DFT results

Li₁₀Ge₅IrO₁₈ in P1 | DFT-r2SCAN | net moment 0.00 μB/atom
Eu₃Lu₃O₂N₄ in P4/mmm | DFT-r2SCAN (remark: the magnetic order is undecided) | net moment 0.00 μB/atom